Calculated properties

monoclinic YScSi₂O₇ in C2, nitrogen on the oxygen site (N_O) (site 4 of 4), 14.3% N-doped | DFT-PBE | total spin moment per cell 1 μ_B | maximum site-projected spin moment 0.898 μ_B
monoclinic AlCl₃ in C2/m, neutral chlorine vacancy (V_Cl) (site 1 of 2), -1.5% biaxial strain in the (001) plane, 32-atom supercell | PBEsol+D3(BJ) | total spin moment per cell 1 μ_B | maximum site-projected spin moment 0.310 μ_B
trigonal Mo₄S₇Se in P3m1, neutral molybdenum vacancy (V_Mo) (site 3 of 4), periodic cell with 48 atoms | DFT-r2SCAN (remark: doubtful: the moment doesn't fit the electron count, so bands are partly filled on this k-mesh) | total spin moment per cell 1.5 μ_B | maximum site-projected spin moment 0.182 μ_B
rhombohedral PbSiAs₂ in R3m, aluminum on the silicon site (Al_Si), biaxially strained by -1.5% in the ordered crystal's own (0001) plane, 1 out of 7 | PBE+D3(BJ) (remark: doubtful: the moment doesn't fit the electron count, so bands are partly filled on this k-mesh) | total spin moment per cell 0.548 μ_B | maximum site-projected spin moment 0.030 μ_B